{"formula": "beta-CaB4O7", "xc": "r2SCAN", "calculated band gap Eg [eV]": 7.11}